With HSE06, we obtain for MgCd₂Hg₂Te₅ [Imm2, no. 44] a calculated lowest direct bandgap of 1.058 eV. Calculations on the (001) facet of Ag₂Cu₅ [I4/mmm, no. 139] (slab thickness = 11.9 Å) with r2SCAN yield a D(E) averaged from about 0.2 eV below to about 0.2 eV above E_F of 0.290 states/eV per atom. With HSE06, we obtain for a neutral nitrogen-site vacancy (V_N) (next to 3 Ge and 1 Hf) in HfGe₅N₈ [R3̄m, no. 166] (pure-element reservoirs, 28-atom supercell) (remark: doubtful: it includes the strain energy of another functional's geometry) a ΔE_f of 1.97 eV. Calculations on the neutral tungsten self-interstitial (Wᵢ) in W₂MoSe₂Te₄ [P6̄m2, no. 187] (supercell of 36 atoms) with r2SCAN+rVV10 (remark: doubtful: the moment doesn't fit the electron count, so bands are partly filled on this k-mesh) yield a net spin magnetic moment per cell of 0.889 μ_B and a maximum atom-resolved spin moment of 0.192 μ_B. Calculations on MoCo₅ [P6̄2m, no. 189] with PBEsol yield a c13 of 160.3 GPa, a c33 of 509.8 GPa, a c44 of 121.2 GPa, a maximum atom-resolved spin moment of 0.881 μ_B, a ν_VRH of 0.291 and a v_L (polycrystal) of 6.681 km/s. With r2SCAN+D3(BJ), we obtain for a sheet of AsP3 [Pm] (2 layers) (remark: doubtful) an E_vac − E_CBM of 4.11 eV. With r2SCAN, we obtain for Ti₅CuSb₂ [I4/mcm, no. 140] a length of lattice vector a of 10.40 Å and a lattice parameter c of 5.122 Å. When Ti5CuSb2 (I4/mcm) is measured, a = 10.48, c = 5.242 Å (powder, X-ray Rietveld refinement). With r2SCAN+rVV10, we obtain for a neutral molybdenum-site vacancy (V_Mo) (site 2 of 2) in TiMo₃Te₈ [P6̄m2, no. 187] (pure-element reservoirs, 36-atom supercell) a ΔE_f of 3.91 eV. Calculations on a gadolinium atom occupying an indium lattice site (Gd_In) in zinc-blende InSb [F4̄3m, no. 216] (12.5% Gd-doped) with r2SCAN yield a net spin magnetic moment per cell of 7 μ_B and a maximum atom-resolved spin moment of 7.111 μ_B. With PBEsol, we obtain for a tin atom occupying a vanadium lattice site (Sn_V) (12-fold site) in LaVOSe₂ [C2/m, no. 12] (1-in-6 replacement) a D(E) averaged from about 0.4 eV below to about 0.4 eV above E_F of 0.519 states/eV per atom, a spin polarization ratio near the Fermi energy of 85.36 %, a net spin magnetic moment per cell of 9.072 μ_B and a maximum atom-resolved spin moment of 1.910 μ_B. Calculations on AuZn4Ga [P4/mmm] with PET-OMat-S (machine-learned potential) yield a c44 of 37.46 GPa and a ν_VRH of 0.392. With r2SCAN, we obtain for a neutral Y vacancy (site 2 of 3) in Y5CS5 [P-1] (33-atom cell, from the pure elements) a ΔE_f of 3.89 eV.